With r2SCAN+rVV10, we obtain for BaEuH2I2 (P4mm) a Ba 5p orbital occupancy per atom of 6.0, a DOS-weighted average of E − E_VBM over occupied Ba 5p states of -14.04 eV, a Eu 5d orbital occupancy per atom of 1.4, a Eu 4f orbital occupancy per atom of 7.0, a DOS-weighted average of E − E_VBM over occupied Eu 4f states of -0.06 eV and a H 1s orbital occupancy per atom of 1.4.